First-principles data

At the ωB97M-V//ωB97X-D3(BJ) level, the gas-phase dissociative electron attachment e⁻ + Al(vinyl)3 → Al(vinyl)2 + C2H3⁻ (remark: not checked against measurements) shows a thermodynamic threshold (T = 0 K) of 3.35 eV. At the CCSD(T)//ωB97X-D3(BJ) level, dissociative electron capture by Si(OSiH3) in the gas phase to form Si⁻ and SiH3O (remark: not checked against measurements) shows a thermodynamic threshold (T = 0 K) of 3.82 eV.